With Stillinger-Weber (force field), we obtain for Hg₂Cd₃SSe₄ in R3m (+1% strain applied along the [0001] axis) a volume per atom of 27.4 Å^3/atom.
Calculations on Zr₃HfO₈ in P1 with MACE-MPA-0 (machine-learned potential) yield a volume per atom of 11.7 Å^3/atom.
With PBEsol, we obtain for Ti₃LuN₄ in P6₃/mmc a volume per atom of 10.1 Å^3/atom.
Calculations on Ni₂GeSi in P2₁/m (ε_biax = -1% in the (001) plane) with r²SCAN yield a volume per atom of 12.5 Å^3/atom.
Calculations on YKO₂ in P6₃/mmc with r²SCAN yield a volume per atom of 16.0 Å^3/atom.
Calculations on Na2CN2 in C2/m with r²SCAN yield a volume per atom of 12.7 Å^3/atom.
Calculations on AgAu2InSb2 in P-4m2 with WC yield a volume per atom of 23.8 Å^3/atom.
With LDA, we obtain for AlCr₄Mo in F-43m a volume per atom of 12.2 Å^3/atom.